Computed values

Formula; Space group; Method; Result
Sr3ZnNb2O9; P-3m1; r2SCAN; "elastic tensor component C11 260 GPa; elastic tensor component C12 110 GPa; elastic tensor component C13 101 GPa; elastic tensor component C33 274 GPa; elastic tensor component C44 55.7 GPa; elastic tensor component C14 15.8 GPa"
ZrFe2GeC; Cmcm, #63; r2SCAN; product of resistivity and electron mean free path along the least favourable axis 37.9 ×10⁻¹⁶ Ω m²
NiPdCu2; Pmmn, #59; r2SCAN; largest spin magnetic moment in an atom-centered sphere 0.65 μ_B
Rb4HgP2S8; P-1, #2; r2SCAN+rVV10; "closest P–S contact distance 2.02 Å; closest Hg–S contact distance 2.36 Å; closest Rb–S contact distance 3.28 Å"
C16H11N3; P-1; r2SCAN+rVV10; E_form 0.05 eV atom⁻¹
cubic Sr2Si; Fm-3m; r2SCAN shifted to the HSE06 gap; "α_direct at λ = 589 nm 12 per μm; theoretical maximum power conversion efficiency of a 0.5 μm thick solar cell from direct absorption 24.9 %"
C18H28Br2; P-1, #2; r2SCAN+rVV10; E_form -0.13 eV atom⁻¹
Fe3B4; Immm, #71; r2SCAN; "Fe 3d electron count per atom (filled states) 6.8; DOS-weighted average of E − E_F over occupied Fe 3d states -3.01 eV; B 2p electron count per atom (filled states) 2.7; DOS-weighted average of E − E_F over occupied B 2p states -6.14 eV"